First-principles data

Crystal  Case  Theory  Remark  Result
amorphous Ga-Zn oxide (Ga:Zn = 1:2)  O atom (bonded to 4 Zn; 2.98 Å from the defect) at an O vacancy with one H 2.4 Å away (charge -1; as H on metal; the missing O was bonded to 1 Ga and 3 Zn; the metals nearest to the vacant site are Zn at 1.6 Å, Ga at 1.8 Å, Zn at 2.0 Å, Zn at 2.5 Å and Zn at 3.5 Å)  LAK on r²SCAN geometries  such values missed their lab check; a learned potential made the glass; metals trap two of the electrons, and in HSE06 such forms are almost never as stable as charge +1  ¹⁷O quadrupolar coupling constant C_Q -1.37 MHz
amorphous In-Ga mixed oxide with a molar In-to-Ga ratio of 1:2  Ga atom (bonded to 4 O; 2.44 Å from the defect) at interstitial H (charge -1; as a hydroxyl; nearest metals Ga at 2.4 Å, In at 2.7 Å, Ga at 2.8 Å, Ga at 3.1 Å and Ga at 3.2 Å)  DFT-r2SCAN  not checked against measurements; a learned potential made the glass; metals trap two of the electrons, and in HSE06 such forms are almost never as stable as charge +1; includes a lasting rearrangement of the glass; without the cell's charged background, about 0.2 eV higher per unit of positive charge; with the core hole its sign may differ  initial-state Ga 1s core-level shift (CLS) from the mean Ga binding energy in the defect-free film -0.43 eV; initial-state contribution to the Ga 1s binding energy shift, referenced to the same atom with no defect present -0.17 eV
bare Ru(0001)  band of the Ru-C stretch of C bonded to Ni, O and Ru (mixed with the motion of the slab's own bonds; skeletal bend at Ni bonded to three C and three Ru; 2 modes per cell) at the reacting site after the step Ni(CO)4 → Ni(CO)3* + CO*, 1.0 nm² cell  r²SCAN+rVV10  the product may have lower forms  avg. bond length (stretching bonds) 1.927 Å; Cartesian force constant of the bonded pair projected onto the bond axis 8.9 eV/Å²; fraction of the band's vibrational character from the assigned motion 47 %
gaseous AlEtCl  name: chloro(ethyl)aluminium  binary-encounter-Bethe (BEB) theory on Hartree-Fock orbitals with an ωB97M-V threshold  this method missed its lab check  maximum total electron ionization cross section σ_max 12.1 Å²